## FeMnTe2, isolated sheet
GGA-PBEsol results
work function φ: 4.40 eV

## HfPtS2Te2, sheet, +2% uniaxial strain in its plane, at right angles to a shortest lattice vector
optB86b-vdW results
remark: doubtful
work function φ: 4.64 eV

## NbWTe4, isolated sheet, +2% biaxial strain in its plane
GGA-PBEsol results
work function φ: 4.88 eV

## ordered ZrSe1.75S0.25, isolated sheet, on the lattice of Mo4Se7S
GGA-PBE results
work function φ: 5.30 eV